Simulation summary

When a substitutional phosphorus dopant in diamond-cubic germanium in Fd-3m (at the measured lattice, charge +1, Td symmetry, atom: the defect's P, with 4 Ge as neighbours) is calculated with DFT (r2SCAN), the on-site IFC along the stiffest principal axis (rest of the lattice fixed) is 10.8 eV/Å², the second-largest eigenvalue of the single-atom Hessian (all other atoms frozen) is 10.8 eV/Å² and the self-force constant along the softest principal axis with the rest of the lattice frozen is 10.8 eV/Å².
We ran DFT (r2SCAN) on a substitutional magnesium impurity at the silicon site in beta-silicon nitride in P6_3/m (charge -1, Cs symmetry, atom: the defect's Mg, with 4 N as neighbours) and found that its on-site IFC along the stiffest principal axis (rest of the lattice fixed) is 22.6 eV/Å², its second-largest eigenvalue of the single-atom Hessian (all other atoms frozen) is 18.9 eV/Å² and its self-force constant along the softest principal axis with the rest of the lattice frozen is 13.0 eV/Å².
We ran DFT (r2SCAN) on boron at an interstitial site in 4H-silicon carbide (4H polytype, charge +1, C3v symmetry, atom: the defect's B, with 3 C and 6 Si as neighbours) and found that its on-site IFC along the stiffest principal axis (rest of the lattice fixed) is 12.4 eV/Å², its second-largest eigenvalue of the single-atom Hessian (all other atoms frozen) is 12.4 eV/Å² and its self-force constant along the softest principal axis with the rest of the lattice frozen is 11.2 eV/Å².
When a gallium vacancy next to fluorine at an interstitial site in wurtzite gallium nitride in P6_3mc (charge -2, Cs symmetry, atom: the defect's F, with 1 N as neighbours) is calculated with DFT (r2SCAN), the on-site IFC along the stiffest principal axis (rest of the lattice fixed) is 27.4 eV/Å², the second-largest eigenvalue of the single-atom Hessian (all other atoms frozen) is 1.75 eV/Å² and the self-force constant along the softest principal axis with the rest of the lattice frozen is 1.52 eV/Å².
We ran DFT (r2SCAN) on a substitutional carbon impurity at the oxygen site in alpha-alumina (charge +2, C1 symmetry, atom: the defect's C, with 2 O and 3 Al as neighbours) and found that its on-site IFC along the stiffest principal axis (rest of the lattice fixed) is 29.8 eV/Å², its second-largest eigenvalue of the single-atom Hessian (all other atoms frozen) is 21.1 eV/Å² and its self-force constant along the softest principal axis with the rest of the lattice frozen is 14.5 eV/Å².
We ran DFT (r2SCAN) on a substitutional phosphorus impurity at the silicon site next to an oxygen vacancy in α-quartz silica in P3_221 (charge -1, C1 symmetry, atom: the defect's P, with 2 O and 1 Si as neighbours) and found that its on-site IFC along the stiffest principal axis (rest of the lattice fixed) is 27.6 eV/Å², its second-largest eigenvalue of the single-atom Hessian (all other atoms frozen) is 26.0 eV/Å² and its self-force constant along the softest principal axis with the rest of the lattice frozen is 19.5 eV/Å².
We ran DFT (r2SCAN) on a carbon self-interstitial next to hydrogen at an interstitial site in cubic diamond (carbon) (charge +1, Cs symmetry, atom: the defect's C, with 1 H and 3 C as neighbours) and found that its on-site IFC along the stiffest principal axis (rest of the lattice fixed) is 95.9 eV/Å², its second-largest eigenvalue of the single-atom Hessian (all other atoms frozen) is 69.5 eV/Å² and its self-force constant along the softest principal axis with the rest of the lattice frozen is 50.3 eV/Å².
We ran DFT (r2SCAN) on a substitutional antimony dopant next to hydrogen at an interstitial site in diamond cubic silicon in Fd-3m (charge 0, C3v symmetry, atom: the defect's H, with 1 Si as neighbours) and found that its on-site IFC along the stiffest principal axis (rest of the lattice fixed) is 10.9 eV/Å², its second-largest eigenvalue of the single-atom Hessian (all other atoms frozen) is 2.37 eV/Å², its self-force constant along the softest principal axis with the rest of the lattice frozen is 2.36 eV/Å² and its harmonic ZPE(H) − ZPE(D) is 59 meV.
We ran DFT (r2SCAN) on a substitutional magnesium impurity at the hafnium site next to a substitutional nitrogen impurity at the oxygen site in baddeleyite-type hafnium oxide (charge 0, at a 3-fold site of O, C1 symmetry, atom: the defect's N, with 1 O, 2 Hf and 1 Mg as neighbours) and found that its on-site IFC along the stiffest principal axis (rest of the lattice fixed) is 32.3 eV/Å², its second-largest eigenvalue of the single-atom Hessian (all other atoms frozen) is 17.4 eV/Å² and its self-force constant along the softest principal axis with the rest of the lattice frozen is 7.89 eV/Å².
When a substitutional beryllium impurity at the gallium site next to hydrogen at an interstitial site in beta-gallium oxide (charge +1, at a 4-fold site of Ga, C1 symmetry, atom: the defect's Be, with 4 O as neighbours) is calculated with DFT (r2SCAN) (remark: a nearby empty level may soften the modes too much), the on-site IFC along the stiffest principal axis (rest of the lattice fixed) is 17.6 eV/Å², the second-largest eigenvalue of the single-atom Hessian (all other atoms frozen) is 10.5 eV/Å² and the self-force constant along the softest principal axis with the rest of the lattice frozen is 7.31 eV/Å².
When a substitutional hafnium impurity at the indium site next to an oxygen self-interstitial in bixbyite indium oxide in Ia-3 (charge +1, C1 symmetry, atom: the defect's O, with 1 O, 1 Hf and 1 In as neighbours) is calculated with DFT (r2SCAN), the on-site IFC along the stiffest principal axis (rest of the lattice fixed) is 30.1 eV/Å², the second-largest eigenvalue of the single-atom Hessian (all other atoms frozen) is 16.3 eV/Å² and the self-force constant along the softest principal axis with the rest of the lattice frozen is 3.60 eV/Å².
We ran DFT (r2SCAN) on a substitutional oxygen impurity at the arsenic site next to hydrogen at an interstitial site in cubic aluminum arsenide (charge 0, Cs symmetry, atom: the defect's H, with 2 Al as neighbours) (remark: further local modes may be missing) and found that its on-site IFC along the stiffest principal axis (rest of the lattice fixed) is 9.54 eV/Å², its second-largest eigenvalue of the single-atom Hessian (all other atoms frozen) is 1.97 eV/Å², its self-force constant along the softest principal axis with the rest of the lattice frozen is 1.37 eV/Å² and its harmonic ZPE(H) − ZPE(D) is 53 meV.
We ran DFT (r2SCAN) on hydrogen at an interstitial site next to hydrogen at an interstitial site in wurtzite zinc oxide (charge 0, C3v symmetry, atom: the other of the defect's two H, with 1 H as neighbours) and found that its on-site IFC along the stiffest principal axis (rest of the lattice fixed) is 35.3 eV/Å², its second-largest eigenvalue of the single-atom Hessian (all other atoms frozen) is 1.24 eV/Å², its self-force constant along the softest principal axis with the rest of the lattice frozen is 1.23 eV/Å² and its harmonic ZPE(H) − ZPE(D) is 63 meV.
When a substitutional phosphorus impurity at the oxygen site in IGZO (InGaZnO4) in P2/m (Ga and Zn ordered in rows, charge +1, C1 but nearly Cs symmetry, atom: the defect's P, with 1 O, 1 Zn and 2 Ga as neighbours) is calculated with DFT (r2SCAN) (remark: the structure may be metastable in r2SCAN), the on-site IFC along the stiffest principal axis (rest of the lattice fixed) is 26.4 eV/Å², the second-largest eigenvalue of the single-atom Hessian (all other atoms frozen) is 22.1 eV/Å² and the self-force constant along the softest principal axis with the rest of the lattice frozen is 16.4 eV/Å².
We ran DFT (r2SCAN) on an oxygen self-interstitial in monoclinic zirconia in P2_1/c (charge 0, at a 3-fold site of O, C1 symmetry, atom: the defect's O, with 1 O and 3 Zr as neighbours) and found that its on-site IFC along the stiffest principal axis (rest of the lattice fixed) is 27.2 eV/Å², its second-largest eigenvalue of the single-atom Hessian (all other atoms frozen) is 9.90 eV/Å² and its self-force constant along the softest principal axis with the rest of the lattice frozen is 4.71 eV/Å².
When C on N's site next to O on N's site in Si2N2O in Cmc21 (charge +1, C1 symmetry, atom: the defect's C, with 3 Si as neighbours) is calculated with DFT (r2SCAN), the on-site IFC along the stiffest principal axis (rest of the lattice fixed) is 39.6 eV/Å², the second-largest eigenvalue of the single-atom Hessian (all other atoms frozen) is 33.8 eV/Å² and the self-force constant along the softest principal axis with the rest of the lattice frozen is 8.47 eV/Å².
We ran DFT (r2SCAN) on hydrogen at an interstitial site in hexagonal lanthanum oxide in P-3m1 (charge +1, Cs symmetry, atom: the defect's H, with 1 O and 3 La as neighbours) (remark: the structure may be metastable in r2SCAN) and found that its on-site IFC along the stiffest principal axis (rest of the lattice fixed) is 42.9 eV/Å², its second-largest eigenvalue of the single-atom Hessian (all other atoms frozen) is 4.85 eV/Å², its self-force constant along the softest principal axis with the rest of the lattice frozen is 0.95 eV/Å² and its harmonic ZPE(H) − ZPE(D) is 89 meV.
When carbon at an interstitial site in wurtzite aluminum nitride (charge -2, Cs symmetry, atom: the defect's C, with 1 N and 4 Al as neighbours) is calculated with DFT (r2SCAN), the on-site IFC along the stiffest principal axis (rest of the lattice fixed) is 42.5 eV/Å², the second-largest eigenvalue of the single-atom Hessian (all other atoms frozen) is 22.2 eV/Å² and the self-force constant along the softest principal axis with the rest of the lattice frozen is 17.9 eV/Å².
When a substitutional cadmium impurity at the gallium site next to hydrogen at an interstitial site in cubic gallium phosphide (charge 0, C3v symmetry, atom: the defect's H, with 1 P and 1 Cd as neighbours) is calculated with DFT (r2SCAN), the on-site IFC along the stiffest principal axis (rest of the lattice fixed) is 23.3 eV/Å², the second-largest eigenvalue of the single-atom Hessian (all other atoms frozen) is 0.51 eV/Å², the self-force constant along the softest principal axis with the rest of the lattice frozen is 0.50 eV/Å² and the harmonic ZPE(H) − ZPE(D) is 58 meV.
When a substitutional nitrogen impurity at the tellurium site next to hydrogen at an interstitial site in sphalerite zinc telluride (charge 0, C3v symmetry, atom: the defect's H, with 1 N as neighbours) is calculated with DFT (r2SCAN), the on-site IFC along the stiffest principal axis (rest of the lattice fixed) is 38.9 eV/Å², the second-largest eigenvalue of the single-atom Hessian (all other atoms frozen) is 2.56 eV/Å², the self-force constant along the softest principal axis with the rest of the lattice frozen is 2.55 eV/Å² and the harmonic ZPE(H) − ZPE(D) is 86 meV.
When an oxygen vacancy next to hydrogen at an interstitial site in ordered Hf0.5Zr0.5O2 in Pc (polar orthorhombic phase, Hf and Zr in alternate (001) planes, charge -3, at a 3-fold site of O, C1 symmetry, atom: the defect's H, with 2 Zr, 1 Hf and 1 O as neighbours) is calculated with DFT (r2SCAN), the on-site IFC along the stiffest principal axis (rest of the lattice fixed) is 9.44 eV/Å², the second-largest eigenvalue of the single-atom Hessian (all other atoms frozen) is 4.71 eV/Å², the self-force constant along the softest principal axis with the rest of the lattice frozen is 2.20 eV/Å² and the harmonic ZPE(H) − ZPE(D) is 63 meV.
We ran DFT (r2SCAN) on a substitutional magnesium impurity at the aluminum site next to a substitutional nitrogen impurity at the oxygen site in rhombohedral lanthanum aluminate (charge +3, C1 symmetry, atom: the defect's N, with 2 O, 1 Mg and 2 La as neighbours) (remark: the defect has a further local mode, which wasn't calculated) and found that its on-site IFC along the stiffest principal axis (rest of the lattice fixed) is 40.4 eV/Å², its second-largest eigenvalue of the single-atom Hessian (all other atoms frozen) is 29.2 eV/Å² and its self-force constant along the softest principal axis with the rest of the lattice frozen is 13.6 eV/Å².